Computed values

monoclinic K2Cu2NpS4 (space group No. 12); r2SCAN; electron DOS mass m_de: 2.8 m_e; conduction band effective density of states N_c at room temperature: 1.2e+20 cm^-3; spacing of the two lowest conduction bands in the spin channel of the CBM: 0.01 eV; absolute energy difference between the majority- and minority-spin conduction band edges: 0.74 eV; hole effective mass: 1.1 m_e; density of states effective mass of holes: 1.9 m_e
orthorhombic tricopper silicide (space group No. 25); r2SCAN; R(450 nm): 57 %; R(550 nm): 66 %; R(633 nm): 73 %; R(650 nm): 73 %
cubic PuRu2 (space group No. 227); r2SCAN; Pu 6d PDOS per atom integrated over occupied states: 2.4; barycentre of the filled part of the Pu 6d band referenced to the Fermi energy: -2.69 eV; Pu 5f PDOS per atom integrated over occupied states: 5.2; barycentre of the filled part of the Pu 5f band referenced to the Fermi energy: -1.25 eV; Ru 4d PDOS per atom integrated over occupied states: 7.1; barycentre of the filled part of the Ru 4d band referenced to the Fermi energy: -2.60 eV
triclinic Ca2Fe3O8 (space group No. 2); r²SCAN+U; G: 43.6 GPa; E-modulus: 116 GPa; Poisson's ratio: 0.33; calculated density: 3.97 g/cm3; bulk modulus −V(∂P/∂V): 109 GPa; universal anisotropy index A^U: 1.5
rhombohedral Rb5CuP2 (space group No. 166); r²SCAN+rVV10; electron effective mass in the ab plane: 0.27 m_e; m_e* along c: 0.25 m_e
tetragonal Ca2MnPd3Ge4 (space group No. 115); r2SCAN; Ge 4p PDOS per atom integrated over occupied states: 3.2; barycentre of the filled part of the Ge 4p band referenced to the Fermi energy: -3.03 eV
Sr2Al3 (space group Fdd2); r2SCAN; elastic stiffness constant C44: 22.1 GPa; elastic stiffness constant C55: 19.8 GPa; elastic stiffness constant C66: 38.7 GPa
orthorhombic Mg6Au5Sn (space group No. 71); r2SCAN; cell volume per atom: 18.3 A^3/atom